Cu(CF3C(O)CC(CF3)O)(cod) adsorbed on Al/Cu-terminated θ-CuAl2(101), cod: 1,5-cyclooctadiene / rev-vdW-DF2 (remark: some starts fell apart, so it may be short-lived) / adsorbate net charge from Bader charge analysis: -2.86 e / adsorbate-induced work function change, one adsorbate per 1.88 nm²: 0.19 eV / highest harmonic wavenumber of the adsorbate: 3062 cm-1
octafluorocyclobutane adsorbed on Ge(100)-(2×1), with one OH and one H on each dimer, and every OH on the same side of the row, coverage 0.78 per nm², intact / r2SCAN+rVV10 / Q_Bader(adsorbate), net: -0.04 e / E_vac(after adsorption) − E_vac(before adsorption): 0.02 eV